DFT results

With r2SCAN, we obtain for Pb3O2(CO3) in Pnma a formation enthalpy of -1.39 eV per atom. Experiment gives it a formation enthalpy of -273 kcal/mol, or -1.32 eV/atom (298 K).
Calculations on Na2CdSnO4 in P2/m with r2SCAN yield a formation enthalpy of -1.73 eV per atom.
With r2SCAN+rVV10, we obtain for indium monoselenide in Pnnm a formation enthalpy of -0.64 eV per atom. When InSe (phase not stated) is measured, the formation enthalpy is -120 kJ/mol, or -0.622 eV/atom.
With r2SCAN+rVV10, we obtain for Tl2PtTiSe4 in I4/mcm a formation enthalpy of -0.74 eV per atom.